Calculations on a Sn substitutional on Hf paired with Li in an interstitial position (Sn_Hf–Li_i) in m-hafnium oxide (q = 0, S = 1/2, approximately C1 symmetry) with PBEsol on HSE06 geometries (remark: this charge is never the stable one) yield a net spin on all the Hf atoms of 0.10 electrons, a net spin on all the Li atoms of 0.02 electrons, a net spin on all the O atoms of 0.53 electrons and a net spin on all the Sn atoms of 0.34 electrons.